Calculated properties

| Formula | Symmetry | Method | Remark | Mean electron effective mass [m_e] |
|---|---|---|---|---|
| Sn2SrTe3 | Pmc21 | PBEsol | doubtful | 0.21 |
| MgAs4 | P21/c | r2SCAN | - | 0.32 |